DFT results

* Ni3C (space group R-3c), Cl substituting for C, 25% Cl: PBEsol+DMFT maximum dynamically screened moment of a d shell in the paramagnetic state 0.090 Bohr magnetons, maximum short-time (τ = 0) d-shell moment 1.053 Bohr magnetons
* monoclinic SrRuCuO5 (space group C2/c): PBEsol+DMFT maximum dynamically screened moment of a d shell in the paramagnetic state 0.806 Bohr magnetons, maximum short-time (τ = 0) d-shell moment 1.874 Bohr magnetons
* monoclinic Fe2Pd8Al (space group C2/m), (001)-oriented surface, 5.8 Å film: PBEsol+DMFT maximum dynamically screened moment of a d shell in the paramagnetic state 3.053 Bohr magnetons, maximum short-time (τ = 0) d-shell moment 3.135 Bohr magnetons
* NbCuTe2 (space group P21/m), (010) surface, 3.8 Å film: PBEsol+DMFT maximum dynamically screened moment of a d shell in the paramagnetic state 0.539 Bohr magnetons, maximum short-time (τ = 0) d-shell moment 1.770 Bohr magnetons, quasiparticle mass enhancement 1.444
* tetragonal Ti5Ga11 (space group P4mm), Cd_Ga (site 7 of 7), 9.09% Cd: PBEsol+DMFT maximum dynamically screened moment of a d shell in the paramagnetic state 0.205 Bohr magnetons, maximum short-time (τ = 0) d-shell moment 1.661 Bohr magnetons
* cubic NbRu2Al (space group Fm-3m), Bi_Nb, 25% Bi: PBEsol+DMFT maximum dynamically screened moment of a d shell in the paramagnetic state 0.047 Bohr magnetons, maximum short-time (τ = 0) d-shell moment 1.645 Bohr magnetons
* hexagonal Sc3CoIn3Ge2 (space group P-62m), (10-10)-oriented surface, 6.1 Å film: PBEsol+DMFT maximum dynamically screened moment of a d shell in the paramagnetic state 0.323 Bohr magnetons, maximum short-time (τ = 0) d-shell moment 1.440 Bohr magnetons, quasiparticle mass enhancement 1.206
* rhombohedral SrHfZr2N4 (space group R3m), Ti_Zr (site 2 of 2), 1 in 8: PBEsol+DMFT maximum dynamically screened moment of a d shell in the paramagnetic state 0.072 Bohr magnetons, maximum short-time (τ = 0) d-shell moment 1.335 Bohr magnetons
* trigonal FeNiTe (space group P-3m1), 2D slab, 2 layers: PBEsol+DMFT maximum dynamically screened moment of a d shell in the paramagnetic state 2.374 Bohr magnetons, maximum short-time (τ = 0) d-shell moment 2.641 Bohr magnetons
* tetragonal VCo4Al5 (space group P4/mmm): PBEsol+DMFT maximum dynamically screened moment of a d shell in the paramagnetic state 0.273 Bohr magnetons, maximum short-time (τ = 0) d-shell moment 1.871 Bohr magnetons, quasiparticle mass enhancement 1.363
* tetragonal TaMn4Al3 (space group P4/mmm), Zr_Ta, 1 in 4: PBEsol+DMFT maximum dynamically screened moment of a d shell in the paramagnetic state 2.584 Bohr magnetons, maximum short-time (τ = 0) d-shell moment 2.966 Bohr magnetons
* TiMnCoGe (space group F-43m), (110) surface, 4.1 Å film: PBEsol+DMFT maximum dynamically screened moment of a d shell in the paramagnetic state 2.024 Bohr magnetons, maximum short-time (τ = 0) d-shell moment 2.675 Bohr magnetons
* orthorhombic Fe8InGaAl6 (space group Fmmm): PBEsol+DMFT maximum dynamically screened moment of a d shell in the paramagnetic state 0.767 Bohr magnetons, maximum short-time (τ = 0) d-shell moment 1.816 Bohr magnetons, quasiparticle mass enhancement 1.845
* orthorhombic RuNi2Pt3 (space group Amm2): PBEsol+DMFT maximum dynamically screened moment of a d shell in the paramagnetic state 0.389 Bohr magnetons, maximum short-time (τ = 0) d-shell moment 1.659 Bohr magnetons, quasiparticle mass enhancement 1.507
* tetragonal VAgAl2 (space group P4/mmm), (110)-oriented surface, 3.9 Å film: PBEsol+DMFT maximum dynamically screened moment of a d shell in the paramagnetic state 0.732 Bohr magnetons, maximum short-time (τ = 0) d-shell moment 2.090 Bohr magnetons, quasiparticle mass enhancement 1.581
* trigonal HfNb3Mo2N6 (space group P3m1), Bi_Mo (site 2 of 2), 1 in 8: PBEsol+DMFT maximum dynamically screened moment of a d shell in the paramagnetic state 0.159 Bohr magnetons, maximum short-time (τ = 0) d-shell moment 1.684 Bohr magnetons
* Heusler MnCo2Ge, Pt_Ge, 1 in 8: PBEsol+DMFT maximum dynamically screened moment of a d shell in the paramagnetic state 3.459 Bohr magnetons, maximum short-time (τ = 0) d-shell moment 3.631 Bohr magnetons
* orthorhombic TiCoGeSi (space group Pmn21), (100)-oriented surface, 5.7 Å film: PBEsol+DMFT maximum dynamically screened moment of a d shell in the paramagnetic state 0.274 Bohr magnetons, maximum short-time (τ = 0) d-shell moment 1.653 Bohr magnetons, quasiparticle mass enhancement 1.334
* V3W3N4 (space group P4mm), neutral N vacancy (site 1 of 4), 40-atom cell: PBEsol+DMFT maximum dynamically screened moment of a d shell in the paramagnetic state 0.223 Bohr magnetons, maximum short-time (τ = 0) d-shell moment 1.779 Bohr magnetons
* tetragonal MnGaSn (space group I4/mmm), (001)-oriented surface, 18.3 Å film: PBEsol+DMFT maximum dynamically screened moment of a d shell in the paramagnetic state 2.606 Bohr magnetons, maximum short-time (τ = 0) d-shell moment 3.022 Bohr magnetons
* hexagonal WCo5 (space group P-62m), (10-10)-oriented surface, 7.5 Å film: PBEsol+DMFT maximum dynamically screened moment of a d shell in the paramagnetic state 0.916 Bohr magnetons, maximum short-time (τ = 0) d-shell moment 1.619 Bohr magnetons, quasiparticle mass enhancement 2.188
* VPt3, (001) film, about 9 Å thick ({0001} on the underlying hexagonal axes), with Ni for the outermost Pt: PBEsol+DMFT maximum dynamically screened moment of a d shell in the paramagnetic state 1.081 Bohr magnetons, maximum short-time (τ = 0) d-shell moment 2.245 Bohr magnetons, quasiparticle mass enhancement 1.717
* triclinic CrZnSF5 (space group P1), Al_Zn (4-fold site), 1 in 4: PBEsol+DMFT maximum dynamically screened moment of a d shell in the paramagnetic state 2.936 Bohr magnetons, maximum short-time (τ = 0) d-shell moment 3.013 Bohr magnetons
* tetragonal ordered Hf0.8Zr0.2Co (space group P4/mmm), (110)-oriented surface, 4.4 Å film: PBEsol+DMFT maximum dynamically screened moment of a d shell in the paramagnetic state 0.119 Bohr magnetons, maximum short-time (τ = 0) d-shell moment 1.428 Bohr magnetons, quasiparticle mass enhancement 1.179